Simulation summary

Q: What does r2SCAN meta-GGA give for N$_{i}$-O$_{i}$ in c-Si (charge -1) (remark: such values missed their lab check; one k-point can split like atoms by about 0.3 eV; the frozen core may make Si's shifts 10 to 20% too large)?
A: The defect-induced change in the 2p binding energy of one silicon atom 1.0 Å from the center of the defect (initial-state model, relative to the perfect crystal) is 0.41 eV, the defect-induced change in the 2p binding energy of one silicon atom 2.1 Å from the center of the defect (initial-state model, relative to the perfect crystal) is -0.41 eV, the average initial-state Si 2p core-level shift (CLS, binding-energy scale) from pristine bulk for 2 atoms in the shell 3.0 Å from the defect center, lower in value of the shell's 2 environments is -0.45 eV, the initial-state Si 2p core-level binding energy shift relative to the pristine crystal for an atom 3.0 Å from the defect center (higher value of 2 inequivalent site types at that distance) is 0.34 eV, the defect-induced change in the 2p binding energy of one silicon atom 3.1 Å from the center of the defect (initial-state model, relative to the perfect crystal) is -0.02 eV and the initial-state Si 2p core-level binding-energy shift relative to the perfect crystal, averaged over 2 atoms 3.2 Å from the defect center is -0.56 eV.